1. gaseous Ru(CO)(tBu-dad), name: carbonyl(1,4-di-tert-butyl-1,4-diazabutadiene)ruthenium: ωB97M-V without VV10//ωB97X-D3(BJ) (remark: not checked against measurements; a ground state's spin is unsure) static isotropic electronic polarizability α_iso 29.3 Å³